First-principles data

bare Cu(111) versus β-Si3N4(0001) with 6.0 OH and 6.0 NH per nm², initial uptake of HfCl4 after the inhibitor (dimethylamino)trimethylsilane (100 Pa; a full layer wherever it stays), precursor at 10 Pa by transition-state theory on rev-vdW-DF2//r2SCAN+rVV10 (no better than guessing on published processes) (remark: this method missed its lab check on sticking probabilities; first steps on ideal surfaces, not a film's selectivity; the limits are for a further step that takes 1 s or no time; the slab has a lower form; this approach missed its lab check on selectivity; uptake on hydroxylated Si3N4 is rough) → lower limit of log10 of the uptake rate on Cu(111) over that on hydroxylated Si3N4 at 150 °C 9.8, lower limit of log10 of the uptake rate on Cu(111) over that on hydroxylated Si3N4 at 250 °C 5.9, lower limit of log10 of the uptake rate on Cu(111) over that on hydroxylated Si3N4 at 350 °C 3.1, upper bound of log10 of the Cu(111)-to-hydroxylated-Si3N4 uptake-rate ratio at 150 °C 18.6, upper bound of log10 of the Cu(111)-to-hydroxylated-Si3N4 uptake-rate ratio at 250 °C 16.0, upper bound of log10 of the Cu(111)-to-hydroxylated-Si3N4 uptake-rate ratio at 350 °C 14.1